DFT results

bare SnO2(110) in the rutile structure, ordered monolayer of the phosphonic acid C4H11O3P (R-PO(OH)2 → RPO3H* + H*, R = butyl, H* on a surface anion), surface density 2.33 molecules per nm², 1 in each cell by r2SCAN+rVV10 on rev-vdW-DF2 geometries (remark: this kind of calculation missed its lab check; sensitive to the slab's thickness; such changes were mostly too negative; protons moved, so the layer isn't quite the equation's product) -> vacuum level shift ΔE_vac on coating, excluding band bending -1.24 eV
bare Al(111), ordered monolayer of the carboxylic acid C11H5F17O2 (R-COOH → RCOO* + ½ H2, R = 1H,1H,2H,2H-perfluorodecyl), 2.9 molecules per nm², 1 per cell by r2SCAN+rVV10 on rev-vdW-DF2 geometries (remark: this kind of calculation missed its lab check; such changes were mostly too negative; a thicker slab binds a little more weakly) -> work function shift relative to the uncoated surface 0.20 eV
bare Ni(111) substrate, ordered monolayer of the phosphonic acid C11H25O3P (R-PO(OH)2 → RPO3H* + ½ H2, R = undecyl), surface density 3.85 molecules per nm², 1 in each cell by rev-vdW-DF2 (remark: this kind of calculation missed its lab check; such changes were mostly too negative) -> work function shift relative to the uncoated surface -1.06 eV
bare hexagonal La2O3(0001), ordered monolayer of the carboxylic acid C13H26O2 (R-COOH → RCOO* + H*, R = dodecyl, H* on a surface anion), 2.99 molecules per nm², 2 per cell by BEEF-vdW on rev-vdW-DF2 geometries (remark: this kind of calculation missed its lab check; such changes were mostly too negative; includes a rearrangement of the surface) -> vacuum level shift ΔE_vac on coating, excluding band bending -0.83 eV
bare α-Al2O3(0001), ordered monolayer of the thiol C18H38S (R-SH → RS* + H*, R = octadecyl, H* on a surface anion), 2.56 molecules per nm², 1 per cell by BEEF-vdW on rev-vdW-DF2 geometries (remark: this kind of calculation missed its lab check; such changes were mostly too negative) -> vacuum level shift ΔE_vac on coating, excluding band bending 0.89 eV
bare tetragonal SrTiO3(001), TiO2-ended, ordered monolayer of the amine C18H39N (R-NH2 → RNH2*, R = octadecyl), surface density 3.3 molecules per nm², 1 in each cell by BEEF-vdW on rev-vdW-DF2 geometries (remark: this kind of calculation missed its lab check; such changes were mostly too negative) -> vacuum level shift ΔE_vac on coating, excluding band bending -2.09 eV
bare Pt(111) substrate, ordered monolayer of the phosphonic acid C6H7O3P (R-PO(OH)2 → RPO3* + H2, R = phenyl), surface density 5 molecules per nm², 2 in each cell by r2SCAN+rVV10 on rev-vdW-DF2 geometries (remark: this kind of calculation missed its lab check; such changes were mostly too negative) -> work function shift relative to the uncoated surface -1.82 eV